compound	symmetry	method	computed band gap [eV]	experimental value
zinc-blende CdTe	F-43m	DFT-PBEsol	0.64	band gap 1.44 eV (cubic, direct)
B2AlN3	I-4m2	rSCAN	3.84	-